First-principles data

compound & symmetry & functional & result \\
\hline
Co$_{4}$Mo & I4/m & MACE-MPA-0 (machine-learned potential) & volume 11.5 Å³ per atom \\
K$_{2}$N$_{3}$Br & P4/mbm & PBEsol & volume 21.0 Å³ per atom \\
ZrHfS$_{2}$Se$_{2}$ & P1 & r2SCAN+D3(BJ) & lattice constant a 3.708 Å; lattice constant b 6.425 Å; lattice constant c 7.079 Å; density 5.684 g/cm³; mean distance to the nearest neighbour 2.585 Å; mean distance from Zr to its 6 nearest neighbours 2.625 Å \\
ZnCuAuHf & F$\bar{4}$3m & HSE06 & lowest optical phonon at the zone centre (negative if imaginary) 106.2 cm⁻¹ \\